a single Cu adatom at an A step (with a square microfacet) of Ti(0001) by DFT-PBEsol (remark: the same calculation in r2SCAN+rVV10 missed its lab check on barriers; the program warned about an electronic state) → migration barrier along the step bottom, by hopping 0.311 eV